We ran optB88-vdW on AuIr2Zn3 [P4/mmm, No. 123] and found that its density of states within about 0.4 eV of the Fermi energy is 0.343 states/eV per atom.
When Ga substituting for In in MgPd3In3 [R-3m] (1 in 12) is calculated with PBEsol, the density of states within about 0.4 eV of the Fermi energy is 0.399 states/eV per atom.
We ran PBEsol on neutral antisite Co on the Zn sublattice in CoO2Zn [Pc, No. 7] (simulation box of 32 atoms) and found that its density of states within about 0.4 eV of the Fermi energy is 0.509 states/eV per atom, its near-EF spin polarization is -9.91 %, its total spin moment ms of the cell is 2.974 μ_B and its maximum local spin moment is 2.152 μ_B.
When neutral antisite Sc on the Y sublattice in OSc2Y2 [P4/mmm, No. 123] (simulation box of 30 atoms) is calculated with r²SCAN, the density of states within about 0.4 eV of the Fermi energy is 1.084 states/eV per atom.
When neutral antisite Ni on the Co sublattice in CoNi2Pd [Cm, No. 8] (simulation box of 36 atoms) is calculated with PBEsol, the density of states within about 0.4 eV of the Fermi energy is 1.256 states/eV per atom, the near-EF spin polarization is -63.21 %, the total spin moment ms of the cell is 28.46 μ_B and the maximum local spin moment is 1.814 μ_B.
We ran r²SCAN on Cd substituting for Zn in Ca3Pt7Zn2 [C2/m] (1 in 6) and found that its density of states within about 0.4 eV of the Fermi energy is 0.476 states/eV per atom.
We ran LDA on a Sb-for-Nb substitution in 2H-NbSe2 (1/8 substitution) and found that its density of states within about 0.4 eV of the Fermi energy is 0.687 states/eV per atom.
We ran HSE06 on Sn3Y4 [I-43d, No. 220] and found that its density of states within about 0.4 eV of the Fermi energy is 0.421 states/eV per atom.
We ran r²SCAN on Heusler Co2MnSi [Fm-3m, No. 225] and found that its density of states within about 0.4 eV of the Fermi energy is 0.290 states/eV per atom, its near-EF spin polarization is 89.41 % and its maximum local spin moment is 3.155 μ_B. In experiments on it, the ordered moment is 3.57 μB (Heusler, for Mn).
We ran PBEsol on neutral antisite La on the Co sublattice in CoLaSb2 [P4/nmm, No. 129] (simulation box of 32 atoms) and found that its density of states within about 0.4 eV of the Fermi energy is 0.717 states/eV per atom, its near-EF spin polarization is -7.95 % and its maximum local spin moment is 0.837 μ_B.
We ran r2SCAN+SOC on a neutral Zn monovacancy (site 2 of 4) in IrMg3Zn8 [Cm, No. 8] (simulation box of 36 atoms) and found that its density of states within about 0.4 eV of the Fermi energy is 0.203 states/eV per atom.
When ScRhGa5 [P4/mmm] is calculated with PBEsol, the density of states within about 0.4 eV of the Fermi energy is 0.304 states/eV per atom.